Computed values

## diamond-cubic germanium [Fd-3m], defect pair of a lattice vacancy and Ga on a lattice site, charge-state-specific ground-state geometry
DD-r²SCAN results
relaxation volume ΔV_rel of the -2 charge state, Fermi energy at the valence band edge: -12.7 Å³
relaxation volume for q = -2, EF at the CBM: -28.2 Å³
min. slope of formation energy vs. (001) biaxial tensile strain across orientational variants of the defect, q = -2, EF = VBM: 52 meV/%
(dE_f/dε_∥)_max over orientations, (001) biaxial strain, tension positive, q = -2, EF = E_VBM: 124 meV/%
dE_f/dε for uniaxial stress ∥ [110] (ε > 0 in tension, q = -2, EF = E_VBM, min. over orientations): -10 meV/%
max. dE_f/dε over orientations (uniaxial stress ∥ [110], tensile ε > 0, q = -2, EF = E_VBM): 62 meV/%

## 3C-carborundum [F-43m], defect pair of a Si monovacancy and N substituting for C, charge-state-specific ground-state geometry
DD-r²SCAN results
remark: the spin is unsure; not checked against measurements
relaxation volume ΔV_rel of the -1 charge state, Fermi energy at the valence band edge: -0.3 Å³
relaxation volume for q = -1, EF at the CBM: 0.0 Å³
∂E^f/∂ε_biax, (001) plane, tensile ε > 0, q = -1, EF = VBM: 5 meV/%
dE_f/dε for uniaxial stress ∥ [110] (ε > 0 in tension, q = -1, EF = E_VBM, min. over orientations): -31 meV/%
max. dE_f/dε over orientations (uniaxial stress ∥ [110], tensile ε > 0, q = -1, EF = E_VBM): 37 meV/%

## zinc-blende AlAs [F-43m], Sc on Al's site, in its lowest form at each charge
DD-r²SCAN results
remark: not checked against measurements
defect relaxation volume for q = 0: 10.8 Å³
slope of the defect formation energy versus biaxial strain in the (001) plane (tensile positive) for charge state 0: -55 meV/%
slope of defect formation energy vs. axial tensile strain, uniaxial stress in the [110] direction, q = 0: -27 meV/%

## rutile SnO2 [P42/mnm], Sb on Sn's site next to a vacancy of O, in its lowest form at each charge
r²SCAN results
remark: the pair may not be bound; not checked against measurements
relaxation volume ΔV_rel of the +3 charge state, Fermi energy at the valence band edge: 0.6 Å³
relaxation volume for q = +3, EF at the CBM: 26.4 Å³
∂E^f/∂ε_biax, (001) plane, tensile ε > 0, q = +3, EF = VBM: 33 meV/%
slope of defect formation energy vs. tensile strain, uniaxial stress along [100], charge +3, Fermi level at the valence band edge: 7 meV/%

## α-aluminum(III) oxide [R-3c], defect pair of N substituting for O and Mg substituting for Al, charge-state-specific ground-state geometry
HSE results
remark: not checked against measurements
relaxation volume ΔV_rel of the -1 charge state, Fermi energy at the valence band edge: 7.1 Å³
relaxation volume for q = -1, EF at the CBM: -1.1 Å³

## α-gallium mononitride, defect pair of Cd substituting for Ga and B substituting for Ga, charge-state-specific ground-state geometry
r²SCAN results
remark: not checked against measurements
relaxation volume ΔV_rel of the -1 charge state, Fermi energy at the valence band edge: -4.9 Å³
relaxation volume for q = -1, EF at the CBM: -10.6 Å³
∂E^f/∂ε_biax, (001) plane, tensile ε > 0, q = -1, EF = VBM: 110 meV/%
dE_f/dε for uniaxial stress ∥ [100] (ε > 0 in tension, q = -1, EF = E_VBM, min. over orientations): 14 meV/%
max. dE_f/dε over orientations (uniaxial stress ∥ [100], tensile ε > 0, q = -1, EF = E_VBM): 52 meV/%

## diamond cubic elemental silicon, defect pair of In on a lattice site and In on a lattice site, charge-state-specific ground-state geometry
r²SCAN results
defect relaxation volume for q = 0: 22.6 Å³
slope of the defect formation energy versus biaxial strain in the (001) plane (tensile positive) for charge state 0: -173 meV/%
dE_f/dε for uniaxial stress ∥ [110] (ε > 0 in tension, q = 0, min. over orientations): -137 meV/%
strain derivative of the defect formation energy for uniaxial stress along [110] (tensile strain positive), charge state 0, maximum over defect orientations: -25 meV/%

## wurtzite aluminium nitride, defect pair of Ti substituting for Al and Si substituting for Al, charge-state-specific ground-state geometry
HSE results
remark: not checked against measurements
relaxation volume ΔV_rel of the -1 charge state, Fermi energy at the valence band edge: 5.4 Å³
relaxation volume for q = -1, EF at the CBM: -1.6 Å³
∂E^f/∂ε_biax, (001) plane, tensile ε > 0, q = -1, EF = VBM: -274 meV/%
dE_f/dε for uniaxial stress ∥ [100] (ε > 0 in tension, q = -1, EF = E_VBM, min. over orientations): -111 meV/%
max. dE_f/dε over orientations (uniaxial stress ∥ [100], tensile ε > 0, q = -1, EF = E_VBM): -80 meV/%

## monoclinic zirconium(IV) oxide [P21/c], Fe in an interstitial position, ground-state configuration along the migration path
GGA-PBEsol results
remark: not checked against measurements
defect relaxation volume for q = 0: 7.0 Å³

## alpha-quartz GeO2 [P3121], interstitial Sn, in the lowest form on its migration path
HSE results
remark: not checked against measurements
relaxation volume ΔV_rel of the +2 charge state, Fermi energy at the valence band edge: 24.1 Å³
relaxation volume for q = +2, EF at the CBM: 42.1 Å³

## cubic yttrium sesquioxide [Ia-3], He in an interstitial position, ground-state configuration along the migration path
r²SCAN results
remark: not checked against measurements
defect relaxation volume for q = 0: 2.0 Å³

## ordered Hf0.5Zr0.5O2 [Pc], defect pair of Ti substituting for Hf and La substituting for Zr, ordered alloy, lowest-energy configuration for each charge state
r²SCAN results
remark: the pair may not be bound; not checked against measurements
relaxation volume ΔV_rel of the -3 charge state, Fermi energy at the valence band edge: 17.0 Å³
relaxation volume for q = -3, EF at the CBM: 10.7 Å³

## bcc elemental iron, Y on a lattice site
GGA-PBEsol results
remark: the same calculation in RPBE missed its lab check
Ω_rel: 12.6 Å³
dE_f/dε for biaxial strain in the (110) plane, tension positive: -219 meV/%
strain derivative of the defect formation energy under uniaxial tension along [100]: -54 meV/%

## cubic indium monophosphide [F-43m], defect pair of an In monovacancy and Sn substituting for In, charge-state-specific ground-state geometry
DD-r²SCAN results
relaxation volume ΔV_rel of the -2 charge state, Fermi energy at the valence band edge: -20.9 Å³
relaxation volume for q = -2, EF at the CBM: -49.0 Å³
min. slope of formation energy vs. (001) biaxial tensile strain across orientational variants of the defect, q = -2, EF = VBM: 78 meV/%
(dE_f/dε_∥)_max over orientations, (001) biaxial strain, tension positive, q = -2, EF = E_VBM: 88 meV/%
dE_f/dε for uniaxial stress ∥ [110] (ε > 0 in tension, q = -2, EF = E_VBM, min. over orientations): 35 meV/%
max. dE_f/dε over orientations (uniaxial stress ∥ [110], tensile ε > 0, q = -2, EF = E_VBM): 44 meV/%

## wurtzite beryllium monoxide, defect pair of Li substituting for Be and B substituting for Be, charge-state-specific ground-state geometry
HSE results
remark: not checked against measurements
relaxation volume ΔV_rel of the +1 charge state, Fermi energy at the valence band edge: 2.9 Å³
relaxation volume for q = +1, EF at the CBM: 10.9 Å³
∂E^f/∂ε_biax, (001) plane, tensile ε > 0, q = +1, EF = VBM: -17 meV/%
dE_f/dε for uniaxial stress ∥ [100] (ε > 0 in tension, q = +1, EF = E_VBM, min. over orientations): -21 meV/%
max. dE_f/dε over orientations (uniaxial stress ∥ [100], tensile ε > 0, q = +1, EF = E_VBM): 18 meV/%

## Ni3Al (trinickel aluminide) [Pm-3m], migration of the P interstitial, P replacing Ni by kick-out, maximum-energy transition state for long-range migration in all three dimensions, coordination of P: 5 Ni + 2 Al, host Ni shifted off lattice sites
r²SCAN results
remark: run without spin, though r2SCAN would give the crystal moments; rough, from a coarse k-mesh
Ω_rel: 19.4 Å³

## monoclinic gallium sesquioxide, defect pair of Fe substituting for Ga and Cl substituting for O, charge-state-specific ground-state geometry
DD-r²SCAN results
remark: not checked against measurements
defect relaxation volume for q = 0: 13.7 Å³

## ZB gallium monoarsenide, defect pair of Sn substituting for Ga and Cu substituting for Ga, charge-state-specific ground-state geometry
HSE results
relaxation volume ΔV_rel of the -1 charge state, Fermi energy at the valence band edge: 6.2 Å³
relaxation volume for q = -1, EF at the CBM: -12.6 Å³
min. slope of formation energy vs. (001) biaxial tensile strain across orientational variants of the defect, q = -1, EF = VBM: -33 meV/%
(dE_f/dε_∥)_max over orientations, (001) biaxial strain, tension positive, q = -1, EF = E_VBM: -30 meV/%
dE_f/dε for uniaxial stress ∥ [110] (ε > 0 in tension, q = -1, EF = E_VBM, min. over orientations): -17 meV/%
max. dE_f/dε over orientations (uniaxial stress ∥ [110], tensile ε > 0, q = -1, EF = E_VBM): -15 meV/%

## AlIr [Pm-3m], migration of the Br interstitial, at the top of the highest barrier on the 3D diffusion pathway, 4 Al and 2 Ir neighboring Br
r²SCAN results
remark: the real crystal is probably full of vacancies, unlike this ideal one; rough, from a coarse k-mesh
Ω_rel: 34.8 Å³

## c-boron nitride, defect pair of a N monovacancy and Mg substituting for B, charge-state-specific ground-state geometry
DD-r²SCAN results
remark: not checked against measurements
relaxation volume ΔV_rel of the -1 charge state, Fermi energy at the valence band edge: 6.1 Å³
relaxation volume for q = -1, EF at the CBM: 5.5 Å³
min. slope of formation energy vs. (001) biaxial tensile strain across orientational variants of the defect, q = -1, EF = VBM: -308 meV/%
(dE_f/dε_∥)_max over orientations, (001) biaxial strain, tension positive, q = -1, EF = E_VBM: -121 meV/%
dE_f/dε for uniaxial stress ∥ [110] (ε > 0 in tension, q = -1, EF = E_VBM, min. over orientations): -214 meV/%
max. dE_f/dε over orientations (uniaxial stress ∥ [110], tensile ε > 0, q = -1, EF = E_VBM): -36 meV/%

## Si2N2O (disilicon dinitride oxide) [Cmc21], defect pair of an O-on-N antisite defect and Al substituting for Si, charge-state-specific ground-state geometry
HSEsol results
remark: not checked against measurements
relaxation volume ΔV_rel of the +1 charge state, Fermi energy at the valence band edge: 0.9 Å³
relaxation volume for q = +1, EF at the CBM: 10.3 Å³

## monoclinic hafnium(IV) oxide, defect pair of W substituting for Hf and Ca substituting for Hf, charge-state-specific ground-state geometry
HSE results
remark: not checked against measurements
relaxation volume ΔV_rel of the -2 charge state, Fermi energy at the valence band edge: 6.0 Å³
relaxation volume for q = -2, EF at the CBM: 5.9 Å³

## fcc aluminium, S on a lattice site
GGA-PBEsol results
remark: this method missed its lab check
Ω_rel: 4.4 Å³
lower bound over defect orientations of the formation energy change per unit tensile biaxial strain in the (111) plane: -45 meV/%
(dE_f/dε_∥)_max over orientations, (111) biaxial strain, tension positive: -18 meV/%
strain derivative of the defect formation energy under uniaxial tension along [100]: -7 meV/%

## AlCu [C2/m], N at a vacancy of Cu near Cu on Al's site, replacing one 4i Al atom whose nearest neighbor is Cu at 2.50 Å, cell with β = 125°
r²SCAN results
defect relaxation volume (240-site supercell): -4.2 Å³
shortest defect–Al distance: 1.85 Å

## Ta [Im-3m], Cr on Ta's site next to a vacancy of Ta, in the lowest form on its migration path
RPBE results
remark: the same calculation in PBEsol missed its lab check
Ω_rel: -14.9 Å³

## MoN [Pnma], O migration by the interstitial mechanism, at rest O takes a site of N and pushes that atom out, at the highest saddle for diffusion in three dimensions, O next to 1 N, host N displaced off the lattice sites
r²SCAN results
remark: rough, from a coarse k-mesh
Ω_rel: 11.6 Å³

## cubic zinc monosulfide, Ga in an interstitial position, ground-state configuration along the migration path
GGA-PBEsol results
remark: a rival form or path lies close; not checked against measurements
relaxation volume ΔV_rel of the +3 charge state, Fermi energy at the valence band edge: 29.7 Å³
relaxation volume for q = +3, EF at the CBM: 56.0 Å³

## MgO [Fm-3m], F on O's site next to Ti on Mg's site, in its lowest form at each charge
r²SCAN results
remark: the pair may not be bound; not checked against measurements
relaxation volume ΔV_rel of the +2 charge state, Fermi energy at the valence band edge: 6.3 Å³
relaxation volume for q = +2, EF at the CBM: 25.9 Å³

## HfSiO4 (hafnium(IV) silicate) [I41/amd], Pt in an interstitial position, ground-state configuration along the migration path
GGA-PBEsol results
remark: not checked against measurements
defect relaxation volume for q = 0: 11.0 Å³

## TaSi2 [P6222], interstitial Cl, most stable site, Cl next to 6 Si and 2 Ta, host Si displaced off the lattice sites
r²SCAN results
remark: rough, from a coarse k-mesh
Ω_rel: 21.0 Å³

## cubic zinc telluride, Te monovacancy, charge-state-specific ground-state geometry
HSE results
remark: not checked against measurements
relaxation volume ΔV_rel of the +2 charge state, Fermi energy at the valence band edge: 31.6 Å³
relaxation volume for q = +2, EF at the CBM: 66.6 Å³
∂E^f/∂ε_biax, (001) plane, tensile ε > 0, q = +2, EF = VBM: -87 meV/%
slope of defect formation energy vs. tensile strain, uniaxial stress along [110], charge +2, Fermi level at the valence band edge: -43 meV/%

## CuAu-I ordered In0.5Ga0.5As [P-4m2], Re substituting for Ga, ordered alloy, lowest-energy configuration for each charge state
HSE results
remark: not checked against measurements
defect relaxation volume for q = 0: -2.2 Å³
slope of the defect formation energy versus biaxial strain in the (001) plane (tensile positive) for charge state 0: 11 meV/%
dE_f/dε for uniaxial stress along tetragonal [100], tension positive, charge state 0: 6 meV/%